Simulation summary

Crystal, Space group, Functional, Calculated band gap [eV]
hexagonal Ti2P4Se, P-6m2, PBEsol, 0.00